Relaxed structures from a DFT study of Pb on Mo's site in free-standing monolayer 2H-MoS2

They can include metastable forms and reference structures, such as a clean host or a free molecule. Learned potentials proposed many of the starting structures, and made any amorphous part.

A slab (Mo35PbS72, charge +1, net moment 1 μB), relaxed in HSE06:
108
Lattice="18.902 0 0 -9.451 16.3696 0 0 0 19" pbc="T T F"
S 0 2.069 7.91
S -1.599 4.641 7.933
S 1.598 4.641 7.933
S -3.159 7.298 7.947
S -0.001 7.311 7.949
S 3.157 7.298 7.948
S -4.711 9.986 7.948
S -1.571 10.007 7.947
S 1.569 10.006 7.947
S 4.709 9.985 7.948
S -6.233 12.665 7.934
S -3.122 12.714 7.95
S -0.001 12.725 7.947
S 3.119 12.714 7.95
S 6.23 12.663 7.934
S -7.664 15.337 7.912
S 7.66 15.334 7.911
S -4.635 15.433 7.934
S 4.631 15.432 7.933
S -1.553 15.454 7.948
S 1.55 15.454 7.948
S 3.156 1.822 7.975
S 6.315 1.824 7.951
S 9.45 1.822 7.95
S 12.585 1.824 7.951
S 15.746 1.82 7.976
S 7.88 4.549 7.952
S 11.021 4.549 7.952
S 4.738 4.556 7.951
S 14.163 4.556 7.951
S 6.304 7.272 7.95
S 9.45 7.269 7.952
S 12.597 7.272 7.95
S 7.873 9.985 7.952
S 11.027 9.986 7.952
S 9.45 12.722 7.976
Mo 9.45 0.002 9.502
Pb 18.898 0.002 9.498
Mo 4.746 2.74 9.501
Mo 7.883 2.731 9.501
Mo 11.018 2.731 9.501
Mo 14.155 2.739 9.501
Mo -1.615 2.877 9.501
Mo 1.615 2.876 9.501
Mo -3.167 5.495 9.501
Mo 0 5.507 9.501
Mo 3.166 5.494 9.501
Mo 6.307 5.46 9.501
Mo 9.45 5.455 9.502
Mo 12.594 5.46 9.501
Mo -1.579 8.201 9.501
Mo 1.577 8.201 9.501
Mo 4.727 8.182 9.502
Mo 7.874 8.175 9.502
Mo 11.026 8.175 9.502
Mo 14.173 8.183 9.501
Mo -6.277 10.88 9.502
Mo -3.138 10.902 9.502
Mo -0.001 10.913 9.502
Mo 3.136 10.901 9.502
Mo 6.275 10.878 9.502
Mo 9.45 10.888 9.502
Mo -7.77 13.53 9.502
Mo 7.767 13.529 9.501
Mo -4.684 13.616 9.502
Mo -1.561 13.635 9.502
Mo 1.558 13.635 9.502
Mo 4.681 13.615 9.502
Mo -6.153 16.331 9.501
Mo 6.149 16.328 9.501
Mo -3.111 16.364 9.502
Mo 3.108 16.363 9.501
S 3.156 1.822 11.027
S 15.746 1.82 11.025
S 9.45 12.723 11.028
S 6.315 1.825 11.051
S 9.45 1.823 11.053
S 12.586 1.824 11.051
S 0 2.068 11.09
S 7.88 4.549 11.051
S 11.021 4.549 11.051
S -1.599 4.641 11.068
S 1.598 4.64 11.068
S 4.738 4.556 11.051
S 14.163 4.556 11.051
S -3.159 7.298 11.055
S -0.001 7.31 11.053
S 3.157 7.297 11.055
S 6.304 7.272 11.053
S 9.45 7.269 11.051
S 12.597 7.272 11.053
S -4.711 9.985 11.055
S -1.571 10.006 11.056
S 1.569 10.006 11.056
S 4.709 9.985 11.056
S 7.873 9.985 11.052
S 11.027 9.986 11.052
S -6.233 12.665 11.069
S -3.122 12.714 11.053
S -0.001 12.725 11.056
S 3.119 12.714 11.054
S 6.23 12.664 11.069
S -7.666 15.338 11.089
S 7.662 15.335 11.09
S -4.635 15.433 11.07
S 4.632 15.432 11.07
S -1.553 15.455 11.055
S 1.551 15.455 11.055

A slab (Mo35PbS72, net moment 2 μB), relaxed in HSE06:
108
Lattice="18.902 0 0 -9.451 16.3696 0 0 0 19" pbc="T T F"
S 0.03 2.043 7.921
S -1.588 4.629 7.933
S 1.609 4.634 7.939
S -3.156 7.292 7.949
S 0 7.304 7.95
S 3.155 7.302 7.944
S -4.714 9.99 7.949
S -1.576 10.003 7.947
S 1.561 10.002 7.946
S 4.7 9.981 7.946
S -6.236 12.68 7.934
S -0.009 12.72 7.946
S 3.103 12.704 7.946
S 6.208 12.651 7.933
S 7.61 15.306 7.904
S -7.667 15.374 7.922
S -4.634 15.445 7.94
S 1.543 15.448 7.946
S 4.609 15.419 7.933
S -1.55 15.45 7.945
S 3.192 1.843 7.97
S 6.33 1.823 7.955
S 9.457 1.822 7.952
S 12.592 1.82 7.953
S 15.763 1.806 7.981
S 11.028 4.55 7.953
S 14.171 4.548 7.953
S 4.744 4.569 7.955
S 7.887 4.553 7.952
S 6.307 7.278 7.952
S 9.454 7.275 7.953
S 12.6 7.274 7.951
S 7.873 9.995 7.953
S 11.025 9.999 7.953
S -3.126 12.717 7.95
S 9.445 12.747 7.982
Mo 3.298 0.005 9.5
Mo 4.759 2.747 9.501
Mo 7.893 2.736 9.501
Mo 11.026 2.73 9.501
Mo 14.166 2.73 9.501
Mo -1.59 2.868 9.5
Mo 1.654 2.853 9.5
Mo -3.159 5.486 9.501
Mo 0.004 5.501 9.501
Mo 3.168 5.509 9.501
Mo 6.317 5.467 9.501
Mo 9.457 5.46 9.501
Mo 12.601 5.46 9.501
Mo -1.579 8.198 9.501
Mo 1.576 8.199 9.501
Mo 4.723 8.184 9.501
Mo 7.878 8.183 9.501
Mo 11.029 8.183 9.501
Mo 14.175 8.184 9.501
Mo -6.28 10.891 9.501
Mo -3.14 10.903 9.501
Mo -0.008 10.908 9.501
Mo 3.126 10.896 9.501
Mo 6.263 10.872 9.501
Mo 9.447 10.902 9.501
Mo 7.736 13.524 9.501
Mo -7.763 13.559 9.501
Mo -4.685 13.622 9.501
Mo -1.562 13.634 9.501
Mo 1.549 13.628 9.501
Mo 4.658 13.602 9.501
Mo 6.129 16.306 9.501
Mo -3.096 16.358 9.501
Mo -0.002 16.367 9.501
Mo 3.096 16.357 9.501
Pb 9.429 16.357 9.499
S 3.191 1.843 11.032
S 6.329 1.824 11.047
S 12.592 1.82 11.049
S 15.763 1.806 11.02
S 11.028 4.55 11.049
S 14.172 4.548 11.049
S 4.744 4.569 11.047
S 9.454 7.275 11.049
S 7.873 9.995 11.049
S 11.025 9.998 11.049
S 9.445 12.747 11.02
S 9.457 1.823 11.05
S 0.03 2.042 11.077
S -1.588 4.629 11.068
S 1.608 4.634 11.062
S 7.887 4.553 11.05
S -3.156 7.292 11.053
S 0 7.303 11.052
S 3.155 7.302 11.058
S 6.307 7.278 11.05
S 12.6 7.274 11.051
S -4.714 9.99 11.053
S -1.576 10.003 11.056
S 1.561 10.002 11.056
S 4.7 9.981 11.056
S -6.236 12.68 11.068
S -3.126 12.717 11.052
S -0.008 12.72 11.056
S 3.103 12.704 11.056
S 6.208 12.651 11.069
S 7.61 15.307 11.096
S -7.668 15.375 11.078
S -4.634 15.446 11.063
S 1.543 15.449 11.056
S 4.609 15.42 11.069
S -1.55 15.451 11.058

A slab (Mo35PbS72), relaxed in HSE06:
108
Lattice="18.902 0 0 -9.451 16.3696 0 0 0 19" pbc="T T F"
S 9.44 1.821 7.95
S -0.038 2.137 7.914
S -1.618 4.669 7.937
S 1.583 4.671 7.928
S -3.156 7.315 7.941
S 0 7.329 7.945
S -4.693 9.978 7.94
S -1.557 10.013 7.945
S 1.581 10.016 7.945
S 4.716 9.993 7.946
S -6.216 12.633 7.936
S -3.103 12.704 7.944
S 0.015 12.729 7.944
S 6.265 12.685 7.941
S -7.618 15.267 7.913
S -4.613 15.404 7.927
S 7.744 15.384 7.935
S -1.549 15.453 7.948
S 1.562 15.456 7.945
S 4.668 15.452 7.941
S 3.08 1.778 7.992
S 6.286 1.82 7.951
S 12.578 1.824 7.954
S 15.718 1.848 7.969
S 4.719 4.534 7.952
S 7.866 4.542 7.953
S 11.013 4.548 7.951
S 14.158 4.571 7.954
S 3.158 7.301 7.95
S 6.297 7.265 7.951
S 9.445 7.264 7.951
S 12.596 7.272 7.952
S 7.868 9.98 7.955
S 11.038 9.975 7.954
S 3.144 12.727 7.951
S 9.459 12.689 7.968
Pb 0.05 0.028 9.5
Mo 9.455 0.001 9.499
Mo 15.647 0.008 9.5
Mo 4.71 2.719 9.5
Mo 7.863 2.722 9.5
Mo 11.007 2.733 9.5
Mo 14.148 2.749 9.5
Mo -1.667 2.889 9.501
Mo 1.547 2.924 9.501
Mo 6.289 5.449 9.5
Mo -3.174 5.528 9.501
Mo -0.006 5.535 9.501
Mo 3.158 5.49 9.501
Mo 9.441 5.451 9.5
Mo 12.585 5.462 9.5
Mo -4.72 8.187 9.5
Mo -1.575 8.213 9.5
Mo 1.579 8.213 9.5
Mo 4.728 8.187 9.501
Mo 7.87 8.166 9.501
Mo 11.023 8.168 9.5
Mo -6.25 10.856 9.5
Mo -3.125 10.898 9.499
Mo 0.013 10.92 9.499
Mo 3.148 10.91 9.5
Mo 6.276 10.886 9.5
Mo 9.455 10.878 9.5
Mo -7.781 13.48 9.5
Mo 7.83 13.547 9.5
Mo -4.66 13.596 9.499
Mo -1.548 13.63 9.499
Mo 1.572 13.64 9.499
Mo 4.709 13.631 9.5
Mo -6.144 16.247 9.499
Mo -3.117 16.358 9.499
Mo 3.115 16.361 9.5
S 3.081 1.777 11.008
S 6.286 1.819 11.048
S 9.44 1.82 11.049
S 12.577 1.823 11.045
S 15.718 1.847 11.032
S 4.719 4.533 11.048
S 7.866 4.541 11.047
S 11.013 4.547 11.049
S 14.158 4.571 11.047
S 9.445 7.264 11.05
S 12.596 7.272 11.049
S 7.868 9.981 11.046
S 11.038 9.975 11.046
S 3.143 12.728 11.048
S 9.46 12.689 11.032
S -1.549 15.453 11.049
S -0.038 2.137 11.087
S -1.618 4.669 11.064
S 1.583 4.671 11.073
S -3.156 7.316 11.06
S 0 7.329 11.056
S 3.158 7.301 11.051
S 6.297 7.265 11.05
S -4.693 9.979 11.059
S -1.557 10.014 11.054
S 1.581 10.017 11.055
S 4.715 9.994 11.054
S -6.215 12.633 11.063
S -3.103 12.704 11.054
S 0.014 12.73 11.054
S 6.265 12.685 11.059
S -7.617 15.267 11.086
S -4.613 15.404 11.071
S 7.744 15.384 11.065
S 1.562 15.456 11.053
S 4.667 15.452 11.058

A slab (Mo35PbS72), relaxed in HSE06:
108
Lattice="18.902 0 0 -9.451 16.3696 0 0 0 19" pbc="T T F"
S -0.001 2.12 7.906
S -1.599 4.665 7.931
S 1.597 4.664 7.932
S -3.157 7.307 7.945
S -0.001 7.327 7.946
S 3.156 7.307 7.945
S -4.705 9.985 7.943
S -1.57 10.015 7.945
S 1.568 10.014 7.945
S 4.704 9.985 7.944
S -6.241 12.659 7.938
S -3.126 12.716 7.949
S -0.001 12.73 7.945
S 3.124 12.716 7.949
S 6.24 12.658 7.939
S -7.695 15.321 7.921
S 7.694 15.322 7.921
S -4.648 15.429 7.933
S 4.646 15.429 7.934
S -1.558 15.455 7.948
S 1.556 15.455 7.948
S 3.134 1.815 7.98
S 6.304 1.822 7.952
S 9.45 1.82 7.95
S 12.596 1.822 7.952
S 15.766 1.816 7.98
S 7.877 4.543 7.952
S 11.024 4.544 7.952
S 4.731 4.553 7.952
S 14.17 4.553 7.952
S 6.3 7.267 7.951
S 9.45 7.262 7.951
S 12.6 7.268 7.951
S 7.865 9.976 7.954
S 11.036 9.976 7.954
S 9.45 12.685 7.97
Pb -0.001 0.017 9.499
Mo 9.45 0.001 9.5
Mo 4.732 2.735 9.5
Mo 7.878 2.726 9.5
Mo 11.022 2.726 9.5
Mo 14.168 2.736 9.5
Mo -1.609 2.906 9.5
Mo 1.607 2.905 9.5
Mo 9.45 5.449 9.5
Mo -3.167 5.508 9.5
Mo -0.001 5.531 9.5
Mo 3.166 5.507 9.5
Mo 6.302 5.454 9.5
Mo 12.598 5.455 9.5
Mo -4.725 8.186 9.5
Mo -1.578 8.211 9.5
Mo 1.577 8.211 9.5
Mo 4.723 8.186 9.5
Mo 7.874 8.165 9.5
Mo 11.027 8.165 9.5
Mo -6.264 10.871 9.5
Mo -3.138 10.904 9.5
Mo -0.001 10.92 9.5
Mo 3.136 10.903 9.5
Mo 6.263 10.87 9.5
Mo 9.45 10.874 9.5
Mo 7.805 13.511 9.5
Mo 11.096 13.51 9.5
Mo -4.688 13.614 9.5
Mo -1.562 13.636 9.5
Mo 1.56 13.636 9.5
Mo 4.686 13.614 9.5
Mo -6.174 16.314 9.5
Mo 6.172 16.313 9.5
Mo -3.12 16.362 9.5
Mo 3.118 16.362 9.5
S 3.134 1.815 11.02
S 6.304 1.821 11.048
S 9.45 1.82 11.05
S 12.596 1.822 11.048
S 15.766 1.816 11.02
S 7.877 4.543 11.048
S 11.024 4.544 11.048
S 4.731 4.553 11.048
S 14.17 4.554 11.048
S 6.3 7.267 11.049
S 9.45 7.262 11.049
S 12.6 7.268 11.049
S 7.865 9.976 11.046
S 11.036 9.976 11.046
S 9.45 12.685 11.03
S -0.001 2.12 11.094
S -1.599 4.665 11.069
S 1.597 4.665 11.068
S -3.157 7.307 11.055
S -0.001 7.327 11.054
S 3.156 7.307 11.055
S -4.705 9.985 11.056
S -1.57 10.015 11.055
S 1.568 10.014 11.055
S 4.704 9.985 11.056
S -6.241 12.659 11.062
S -3.126 12.716 11.051
S -0.001 12.73 11.054
S 3.124 12.716 11.051
S 6.24 12.658 11.061
S -7.695 15.321 11.078
S 7.694 15.322 11.079
S -4.648 15.429 11.066
S 4.646 15.429 11.066
S -1.558 15.455 11.052
S 1.556 15.455 11.052

A slab (Mo35PbS72, charge -1, net moment 1 μB), relaxed in r2SCAN+rVV10:
108
Lattice="19.0338 0 0 -9.5169 16.4837 0 0 0 19" pbc="T T F"
S 6.359 1.83 7.949
S 9.521 1.83 7.945
S 12.691 1.827 7.947
S 0.023 2.117 7.907
S 4.767 4.592 7.949
S 7.937 4.576 7.946
S 11.107 4.573 7.947
S 14.277 4.573 7.947
S -1.601 4.691 7.924
S 1.617 4.692 7.93
S 6.346 7.321 7.946
S 9.519 7.317 7.946
S 12.69 7.317 7.945
S -3.179 7.352 7.94
S -0.001 7.373 7.939
S 3.175 7.36 7.936
S 4.728 10.049 7.936
S -4.743 10.057 7.938
S -1.586 10.08 7.938
S 1.57 10.078 7.938
S 7.92 10.053 7.948
S 11.108 10.056 7.949
S 6.26 12.733 7.931
S -6.288 12.759 7.932
S -3.151 12.805 7.942
S -0.009 12.811 7.938
S 3.127 12.792 7.939
S 7.688 15.4 7.905
S -7.753 15.463 7.924
S -4.677 15.543 7.931
S 4.648 15.518 7.924
S -1.566 15.556 7.938
S 1.556 15.554 7.94
S 3.184 1.841 7.969
S 15.899 1.805 7.981
S 9.51 12.799 7.967
Pb 19.002 0.011 9.497
Mo 7.941 2.747 9.501
Mo 11.107 2.742 9.501
Mo 14.281 2.74 9.501
Mo 4.774 2.755 9.501
Mo -1.59 2.922 9.501
Mo 1.65 2.905 9.501
Mo -3.183 5.538 9.501
Mo 6.353 5.496 9.501
Mo 9.521 5.488 9.501
Mo 12.693 5.488 9.501
Mo 0.003 5.566 9.501
Mo 3.188 5.557 9.502
Mo -4.758 8.242 9.501
Mo 4.752 8.242 9.501
Mo 7.931 8.229 9.501
Mo 11.105 8.228 9.501
Mo -1.59 8.266 9.501
Mo 1.585 8.266 9.502
Mo 6.295 10.939 9.501
Mo -6.312 10.956 9.501
Mo -3.163 10.978 9.501
Mo -0.008 10.99 9.501
Mo 3.147 10.972 9.501
Mo 9.513 10.966 9.501
Mo -7.853 13.631 9.501
Mo 7.825 13.597 9.501
Mo -4.721 13.712 9.501
Mo -1.575 13.727 9.501
Mo 1.56 13.722 9.501
Mo 4.693 13.692 9.501
Mo 6.187 16.392 9.501
Mo -6.215 16.459 9.501
Mo -3.128 16.466 9.501
Mo -0.003 16.477 9.501
Mo 3.124 16.465 9.501
S 3.183 1.841 11.033
S 15.899 1.805 11.02
S 9.51 12.799 11.035
S 6.359 1.83 11.054
S 9.521 1.83 11.057
S 12.692 1.827 11.055
S 0.023 2.114 11.093
S 4.768 4.592 11.054
S 7.937 4.576 11.057
S 11.107 4.573 11.056
S 14.277 4.572 11.055
S -1.601 4.69 11.079
S 1.617 4.691 11.072
S 6.346 7.321 11.057
S 9.519 7.317 11.057
S 12.689 7.317 11.057
S -3.179 7.352 11.063
S -0.001 7.373 11.064
S 3.175 7.36 11.067
S 4.728 10.049 11.067
S -4.743 10.057 11.064
S -1.586 10.08 11.065
S 1.57 10.078 11.065
S 7.92 10.053 11.054
S 11.108 10.056 11.054
S 6.26 12.734 11.072
S -6.289 12.76 11.07
S -3.152 12.805 11.06
S -0.009 12.811 11.065
S 3.127 12.792 11.064
S 7.689 15.401 11.095
S -7.754 15.464 11.076
S -4.677 15.543 11.071
S 4.649 15.518 11.078
S -1.566 15.556 11.065
S 1.556 15.554 11.063

A slab (Mo35PbS72, charge -1, net moment 1 μB), relaxed in HSE06:
108
Lattice="18.902 0 0 -9.451 16.3696 0 0 0 19" pbc="T T F"
S 0.025 2.097 7.919
S -1.588 4.658 7.932
S 1.608 4.657 7.939
S -3.155 7.303 7.95
S 0.001 7.322 7.949
S 3.154 7.311 7.945
S -4.708 9.99 7.949
S -1.574 10.012 7.948
S 1.561 10.011 7.948
S 4.696 9.982 7.946
S 6.221 12.648 7.939
S -6.246 12.674 7.941
S -0.008 12.726 7.948
S 3.11 12.707 7.949
S 7.644 15.299 7.918
S -7.699 15.359 7.931
S -4.647 15.441 7.941
S 4.621 15.414 7.933
S -1.555 15.451 7.949
S 3.172 1.834 7.977
S 6.32 1.819 7.958
S 9.458 1.819 7.955
S 12.604 1.817 7.957
S 15.786 1.797 7.99
S 7.884 4.547 7.956
S 11.031 4.544 7.956
S 14.179 4.545 7.956
S 4.737 4.565 7.958
S 6.303 7.273 7.955
S 9.455 7.267 7.955
S 12.604 7.269 7.955
S 7.865 9.983 7.958
S 11.035 9.986 7.958
S -3.131 12.72 7.954
S 9.448 12.704 7.976
S 1.548 15.449 7.95
Pb 18.884 0.009 9.497
Mo 4.747 2.742 9.503
Mo 7.89 2.73 9.503
Mo 11.031 2.725 9.503
Mo 14.18 2.725 9.502
Mo -1.58 2.903 9.501
Mo 1.648 2.882 9.501
Mo -3.159 5.501 9.502
Mo 0.004 5.526 9.502
Mo 3.167 5.52 9.502
Mo 6.311 5.461 9.503
Mo 9.457 5.452 9.503
Mo 12.607 5.453 9.503
Mo -4.723 8.187 9.503
Mo -1.577 8.21 9.503
Mo 1.576 8.211 9.503
Mo 4.72 8.188 9.503
Mo 7.877 8.173 9.503
Mo 11.031 8.171 9.503
Mo -6.267 10.883 9.503
Mo -3.14 10.905 9.503
Mo -0.007 10.916 9.503
Mo 3.128 10.899 9.503
Mo 6.253 10.866 9.503
Mo 9.449 10.887 9.503
Mo -7.802 13.533 9.502
Mo 7.779 13.501 9.502
Mo -4.692 13.621 9.503
Mo -1.563 13.635 9.504
Mo 1.552 13.63 9.503
Mo 4.666 13.602 9.503
Mo 6.146 16.284 9.501
Mo -6.169 16.358 9.502
Mo -3.106 16.355 9.503
Mo -0.002 16.366 9.503
Mo 3.106 16.354 9.503
S 3.171 1.834 11.027
S 6.32 1.82 11.048
S 12.604 1.817 11.049
S 15.787 1.797 11.013
S 11.032 4.544 11.049
S 14.18 4.545 11.049
S 4.737 4.565 11.047
S 7.865 9.984 11.048
S 11.034 9.986 11.047
S 9.447 12.705 11.028
S 9.458 1.819 11.051
S 0.025 2.094 11.082
S 7.884 4.547 11.05
S -1.588 4.657 11.072
S 1.607 4.656 11.065
S -3.155 7.303 11.056
S 0.001 7.321 11.056
S 3.154 7.31 11.06
S 6.303 7.273 11.05
S 9.455 7.268 11.05
S 12.604 7.269 11.051
S -4.708 9.99 11.058
S -1.574 10.012 11.058
S 1.561 10.011 11.058
S 4.697 9.982 11.06
S 6.223 12.649 11.065
S -6.247 12.675 11.065
S -3.131 12.72 11.053
S -0.007 12.725 11.058
S 3.11 12.707 11.057
S 7.648 15.3 11.082
S -7.704 15.362 11.07
S -4.649 15.441 11.065
S 1.548 15.449 11.056
S 4.622 15.415 11.072
S -1.555 15.451 11.058

A slab (Mo35PbS72, charge -2), relaxed in r2SCAN+rVV10:
108
Lattice="19.0338 0 0 -9.5169 16.4837 0 0 0 19" pbc="T T F"
S 6.352 1.826 7.948
S 9.515 1.829 7.944
S 12.678 1.826 7.948
S -0.003 2.084 7.918
S 4.758 4.586 7.948
S 7.93 4.577 7.945
S 11.1 4.577 7.945
S 14.272 4.586 7.948
S -1.609 4.68 7.927
S 1.605 4.679 7.927
S 6.343 7.324 7.944
S 9.515 7.323 7.945
S 12.687 7.323 7.944
S -3.176 7.355 7.935
S -0.002 7.366 7.938
S 3.172 7.355 7.935
S -4.735 10.054 7.935
S -1.579 10.076 7.935
S 1.575 10.076 7.935
S 4.731 10.054 7.935
S 7.921 10.065 7.948
S 11.109 10.064 7.948
S -6.268 12.749 7.927
S 6.265 12.749 7.927
S -3.138 12.797 7.938
S -0.002 12.807 7.935
S 3.134 12.797 7.938
S -7.708 15.437 7.915
S 7.705 15.438 7.917
S -4.66 15.532 7.927
S 4.656 15.532 7.927
S -1.56 15.551 7.935
S 1.556 15.551 7.935
S 3.168 1.828 7.973
S 15.862 1.827 7.973
S 9.515 12.82 7.972
Mo 4.763 2.749 9.499
Mo 7.933 2.745 9.499
Mo 11.097 2.745 9.499
Mo 14.267 2.748 9.5
Mo -1.631 2.898 9.5
Mo 1.628 2.897 9.5
Mo -3.182 5.55 9.499
Mo 3.178 5.549 9.499
Mo 6.345 5.495 9.499
Mo 9.515 5.492 9.499
Mo 12.685 5.495 9.499
Mo -0.002 5.558 9.499
Mo -4.754 8.243 9.499
Mo 4.75 8.243 9.499
Mo 7.927 8.236 9.499
Mo 11.103 8.236 9.499
Mo -1.589 8.264 9.499
Mo 1.585 8.264 9.499
Mo -6.301 10.952 9.499
Mo -3.153 10.974 9.499
Mo -0.002 10.987 9.499
Mo 3.149 10.974 9.499
Mo 6.297 10.952 9.499
Mo 9.515 10.979 9.499
Mo -7.823 13.619 9.5
Mo 7.819 13.619 9.5
Mo -4.703 13.701 9.499
Mo -1.566 13.722 9.499
Mo 1.562 13.722 9.499
Mo 4.699 13.701 9.499
Mo -6.191 16.442 9.5
Mo 6.187 16.441 9.5
Mo -3.12 16.459 9.499
Mo -0.002 16.473 9.499
Mo 3.116 16.459 9.499
Pb 9.517 16.477 9.501
S 3.169 1.828 11.027
S 15.862 1.828 11.026
S 9.515 12.82 11.027
S 6.352 1.826 11.051
S 9.515 1.829 11.054
S 12.678 1.826 11.051
S -0.003 2.085 11.082
S 4.759 4.586 11.051
S 7.93 4.577 11.053
S 11.1 4.577 11.053
S 14.271 4.586 11.051
S -1.609 4.68 11.072
S 1.605 4.679 11.072
S 6.343 7.324 11.054
S 9.515 7.323 11.053
S 12.687 7.323 11.054
S -3.176 7.355 11.063
S -0.002 7.366 11.06
S 3.172 7.355 11.063
S -4.734 10.054 11.063
S -1.579 10.076 11.063
S 1.575 10.076 11.063
S 4.73 10.054 11.063
S 7.921 10.064 11.051
S 11.109 10.064 11.051
S -6.268 12.749 11.072
S 6.264 12.749 11.072
S -3.137 12.797 11.06
S -0.002 12.807 11.063
S 3.133 12.797 11.06
S -7.707 15.436 11.085
S 7.704 15.438 11.084
S -4.659 15.532 11.072
S 4.655 15.532 11.072
S -1.56 15.551 11.063
S 1.556 15.551 11.063

A slab (Mo35PbS72, charge -2), relaxed in HSE06:
108
Lattice="18.902 0 0 -9.451 16.3696 0 0 0 19" pbc="T T F"
S -0.002 2.064 7.929
S -1.597 4.646 7.935
S 1.596 4.644 7.935
S -3.151 7.306 7.944
S 0 7.313 7.948
S 3.152 7.305 7.944
S -4.699 9.987 7.944
S -1.566 10.008 7.944
S 1.567 10.008 7.945
S 4.7 9.987 7.944
S -6.225 12.664 7.936
S -3.116 12.712 7.948
S 0 12.721 7.944
S 3.117 12.712 7.948
S 6.227 12.665 7.936
S -7.658 15.334 7.925
S 7.661 15.339 7.929
S -4.629 15.429 7.936
S -1.548 15.445 7.944
S 1.548 15.446 7.944
S 4.628 15.429 7.935
S 3.156 1.822 7.98
S 6.313 1.815 7.956
S 9.451 1.818 7.953
S 12.589 1.815 7.957
S 15.747 1.821 7.981
S 7.877 4.547 7.954
S 11.025 4.547 7.954
S 4.729 4.559 7.956
S 14.174 4.559 7.956
S 6.301 7.275 7.953
S 9.451 7.273 7.954
S 12.602 7.275 7.953
S 7.867 9.994 7.957
S 11.035 9.994 7.957
S 9.451 12.726 7.981
Mo 4.737 2.734 9.5
Mo 7.882 2.729 9.5
Mo 11.021 2.729 9.5
Mo 14.166 2.734 9.5
Mo -1.626 2.878 9.5
Mo 1.626 2.876 9.5
Mo -3.158 5.513 9.5
Mo 0 5.517 9.5
Mo 3.157 5.512 9.5
Mo 6.304 5.46 9.5
Mo 9.451 5.456 9.5
Mo 12.598 5.46 9.5
Mo -4.718 8.188 9.5
Mo -1.575 8.208 9.5
Mo 1.576 8.208 9.5
Mo 4.719 8.188 9.5
Mo 7.874 8.179 9.5
Mo 11.029 8.179 9.5
Mo -6.255 10.878 9.5
Mo -3.129 10.9 9.5
Mo 0 10.912 9.5
Mo 3.13 10.901 9.5
Mo 6.256 10.878 9.5
Mo 9.451 10.899 9.5
Mo -7.771 13.522 9.5
Mo 7.773 13.523 9.5
Mo -4.672 13.61 9.5
Mo -1.554 13.629 9.5
Mo 1.555 13.629 9.5
Mo 4.673 13.611 9.5
Mo -6.145 16.34 9.5
Mo -3.097 16.347 9.5
Mo 3.097 16.347 9.5
Mo 6.145 16.338 9.5
Pb -9.444 16.365 9.5
Mo 0 16.361 9.5
S 3.156 1.822 11.02
S 6.313 1.815 11.043
S 9.451 1.818 11.046
S 12.589 1.815 11.043
S 15.747 1.821 11.019
S 7.877 4.547 11.046
S 11.025 4.547 11.046
S 4.729 4.559 11.043
S 14.174 4.559 11.043
S 6.301 7.275 11.046
S 9.451 7.273 11.046
S 12.602 7.275 11.046
S 7.867 9.994 11.043
S 11.036 9.994 11.043
S 9.451 12.725 11.02
S -0.002 2.064 11.071
S -1.597 4.646 11.064
S 1.596 4.644 11.064
S -3.151 7.306 11.055
S 0 7.313 11.052
S 3.152 7.305 11.055
S -4.699 9.987 11.055
S -1.566 10.008 11.055
S 1.567 10.008 11.055
S 4.7 9.987 11.055
S -6.225 12.663 11.065
S -3.116 12.712 11.052
S 0 12.721 11.055
S 3.117 12.712 11.052
S 6.227 12.665 11.064
S -7.658 15.335 11.075
S 7.661 15.339 11.071
S -4.629 15.429 11.065
S -1.548 15.445 11.056
S 1.548 15.445 11.056
S 4.628 15.429 11.065
